Simulation summary

| Compound | Space group | System | Method | Result |
|---|---|---|---|---|
| C4H4I2ZnN2 | #74 | at 3 GPa | rVV10 | CBM effective mass 0.99 m₀ |
| IIn2LiSe3 | #8 | - | PBEsol | CBM effective mass 0.19 m₀ |
| La6GeAs2 | Amm2 | - | mBEEF | theoretical band gap 0.00 eV |
| magnesium mercury zinc selenide (Mg2Hg2ZnSe5) | #160 | - | LMBJ | reciprocal of the direction-averaged inverse hole effective mass 0.364 m₀ |